Computed values

Crystal	Space group	System	Method	Remark	Highest phonon wavenumber at q = 0 (without LO–TO splitting) [cm^-1]
NbAl5	P6322	+1.6% uniaxial strain along [0001]	PET-MAD-S 1.6 (machine-learned potential)	without LO-TO splitting	347
Al2Au2Th	P4/nmm, No. 129	(110) biaxial strain, ε∥ = +1.5%, ε⊥ = 0	PBEsol	without LO-TO splitting	327